First-principles data

CsCN in Pmmn; DFT (r2SCAN); arithmetic mean of the Voigt and Reuss shear moduli: 2.88 GPa; isotropic Young's modulus in the Voigt–Reuss–Hill (VRH) scheme: 8.03 GPa; ν (Hill average): 0.393; aggregate compressional wave velocity VP: 2.416 km s⁻¹; aggregate shear-wave velocity VS: 1.015 km s⁻¹
PuSi in #62; hybrid DFT (HSE06); average DOS within approximately ±0.4 eV of the Fermi level: 0.323 states/eV per atom; spin polarization near EF: 13.21 %; largest local magnetic moment (spin contribution): 5.061 μB
C₆H₂Br₂N₂O in #19, at 4 GPa; DD-r2SCANH; calculated energy gap: 3.48 eV
Fe₃CoNi₈ in #65, +1.5% biaxial strain in the (001) plane; hybrid DFT (HSE06); total magnetic moment per atom: 1.49 μB/atom
Tl2Cu2HfSe4 in C2/m; hybrid DFT (HSE06); calculated energy gap: 0.99 eV
Mg₂Sc₂MnS₆ in #12; DFT (r2SCAN); average volume per atom: 19.4 Å³/atom
PbLaFeSnO₆ in #7; r2SCAN+rVV10 (remark: not the ground state); effective mass of electrons: 1.55 m₀
Pb₂Sn₃HgTe₆ in #12, -1.6% uniaxial strain along [010]; DFT (r2SCAN); average volume per atom: 32.4 Å³/atom
Th₂NAsO in #1; r2SCAN+rVV10; formation energy: -2.58 eV per atom
TlCdCrBr₆ in #149; DFT (r2SCAN) (remark: doubtful: it includes the strain energy of another functional's geometry); formation energy: -1.15 eV per atom
CdMg3O4 in R-3m; DFT (PBEsol) (remark: doubtful); directionally averaged hole effective mass (harmonic mean): 0.943 m₀
Ti₄Mn₃Ru in #47; MACE-MPA-0 (machine-learned potential); formation energy: -0.40 eV per atom
ZrCrAs in #62, on the lattice of ZrCrP; DFT (LDA); average DOS within approximately ±0.4 eV of the Fermi level: 0.865 states/eV per atom; largest local magnetic moment (spin contribution): 1.372 μB
Sr2SiS4 in Ama2; DFT (LDA); directionally averaged hole effective mass (harmonic mean): 1.496 m₀
YAuSnS3 in Cmcm; WC (remark: doubtful: it includes the strain energy of another functional's geometry); formation energy: -1.08 eV per atom
ZnSiPSb in #9; DFT (PBEsol) (remark: doubtful); mean clamped-ion dielectric constant: 14.43; directionally averaged long-wavelength refractive index: 3.798
Mg₂LaSmCu₄ in #187, +1% uniaxial strain along [0001]; optB88-vdW+U; total magnetic moment per atom: 0.76 μB/atom
WSn₄S₈Se₂ in #156; hybrid DFT (HSE06) (remark: doubtful: it includes the strain energy of another functional's geometry); formation energy: -0.34 eV per atom
HfNi₂Al₅ in #139, -1.5% biaxial strain in the (001) plane; DFT (r2SCAN); average DOS within approximately ±0.2 eV of the Fermi level: 0.271 states/eV per atom; E_strain: 5.510 meV/atom; average in-plane normal stress (+ tensile, − compressive): -4.086 GPa
chalcopyrite AgAlS₂ in #122, +1.5% shear strain between [110] and [001]; hybrid DFT (HSE06); average distance from each atom to its closest neighbor: 2.335 Å; minimum distance from Ag to its nearest neighbors: 2.571 Å; longest Ag–X distance (X = first-shell neighbor): 2.583 Å
CoNi₃Pd₄ in #160; EAM (force field); lowest optical-branch frequency at the BZ center (negative for an imaginary mode): 38.17 cm-1
Rb₂KNaCu₂Sb₂ in #6, on the lattice of Rb2KNaCu2As2; TPSS; calculated lowest direct bandgap: 1.300 eV
Ir₅Au in #65, -1% biaxial strain in the (100) plane; CHGNet 0.3.0 (machine-learned potential); E_strain: 1.632 meV/atom; average in-plane normal stress (+ tensile, − compressive): -1.740 GPa
NbFe₂Au₈ in #12; PET-OMat-S (machine-learned potential); arithmetic mean of the Voigt and Reuss shear moduli: 31.67 GPa; isotropic Young's modulus in the Voigt–Reuss–Hill (VRH) scheme: 88.31 GPa; ν (Hill average): 0.394; aggregate compressional wave velocity VP: 3.384 km s⁻¹; aggregate shear-wave velocity VS: 1.414 km s⁻¹; Debye temperature from elastic wave velocities: 185.3 K
V₂CoGa in #71; DFT (PBEsol); calculated energy gap: 0.00 eV
PbFBr in Cmcm; vdW-DF-cx; effective mass of electrons: 0.35 m₀
Mn₂Ir in #227; DFT (PBEsol); theoretical density: 14.40 g/cm3; average distance from each atom to its closest neighbor: 2.442 Å; cell length a: 6.532 Å; average Mn-site bond length (6 nearest neighbors): 2.310 Å
MgVSbO6 in Cm; hybrid DFT (HSE06); average Sb-site bond length (4 nearest neighbors): 1.918 Å
CuS₂O₇ in #2, at 9 GPa; DFT (PBEsol) (remark: doubtful: the cell isn't fully relaxed); average volume per atom: 11.3 Å³/atom
ScZrP2 in R-3m, +2.4% uniaxial strain along [0001]; PET-MAD-S 1.6 (machine-learned potential); E_strain: 3.553 meV/atom; axial stress under uniaxial loading (tensile positive): 2.587 GPa
Co₂Cu₂Ni₃ in #160; EAM (force field); bulk modulus B0: 155 GPa
FePt₃ in #123; OFR2; average DOS within approximately ±0.4 eV of the Fermi level: 0.854 states/eV per atom; largest local magnetic moment (spin contribution): 3.341 μB [experimental value: FePt3 (Pm-3m): ordered moment 3.3 μB (for Fe)]